Computed values

[r2SCAN] TaN (space group P-6m2), cleavage through a sheet of Pt on Ta sites in the (10-10) plane, WC-type structure, 2.95 Pt per nm² or 1 per 4 primitive cells of the plane, neutral cell, cut between atomic planes 1.70 Å apart, with N outermost on one side and Ta on the other (remark: not checked against measurements; r2SCAN probably overstates the clean faces' magnetism; the clean faces are a reconstruction, which may need heat to form): segregation energy per Pt atom from the bulk to the relaxed fracture surface (negative for an embrittler) = -1.77 eV, relative change in relaxed work of separation with respect to the pure crystal = -20.1 %, relaxed cleavage energy (sum over both faces) = 3.33 J/m²